| formula | case | method | remark | result |
|---|---|---|---|---|
| amorphous In67Si15Sn10Zn8 oxide | - | r2SCAN+rVV10 | a learned potential made the glass | dens. 6.15 g/cm³ |
| amorphous Ta21.5Ge4.9Pb2.8Ti1.5O69.3 | - | DFT (r2SCAN) | a learned potential made the glass | static relative permittivity εr 19.794 |
| amorphous GeO2 | Li_i, arithmetic mean over sites | hybrid DFT (HSE06) | this method missed its lab check; a learned potential made the glass | vertical trap level above the valence band edge for q = 0 → +1 2.66 eV; vertical transition level (0 → +1), depth below the conduction band minimum 2.57 eV |
| amorphous Al20.9P8.2Si6.4O64.5 | - | r2SCAN+rVV10 | a learned potential made the glass | 300 K min. thermal conductivity (Cahill-Pohl) 1.2 W/m-K; Cahill-Pohl minimum thermal conductivity at high temperature 1.5 W/m-K; vL 6.59 km s⁻¹; transverse sound velocity 3.71 km s⁻¹ |
| amorphous silver-antimony-tellurium (9 at.% Ag, 22 at.% Sb and 69 at.% Te) | - | r2SCAN+rVV10 | a learned potential made the glass | mass density ρm 6.114 g/cm³; E 21.771 GPa; mean coordination number (MCN) 2.987; average distance between bonded atoms 2.885 Å; formation energy 0.037 eV atom⁻¹ |
| amorphous In39Zn36Sn25 oxide | - | r2SCAN+rVV10 | a learned potential made the glass | mean Born effective charge (BEC) on indium atoms 3.26 e; mean Born effective charge (BEC) on oxygen atoms -2.11 e; mean Born effective charge (BEC) on tin atoms 3.98 e; mean Born effective charge (BEC) on zinc atoms 2.17 e |
| amorphous Sn70In20Zn10 oxide | - | r2SCAN+rVV10 | a learned potential made the glass | mean Born effective charge (BEC) on indium atoms 3.38 e; mean Born effective charge (BEC) on oxygen atoms -2.08 e; mean Born effective charge (BEC) on tin atoms 4.08 e; mean Born effective charge (BEC) on zinc atoms 2.22 e |
| amorphous ITO (Sn:In = 62:38) | - | r2SCAN+rVV10 | a learned potential made the glass | dens. 6.74 g/cm³ |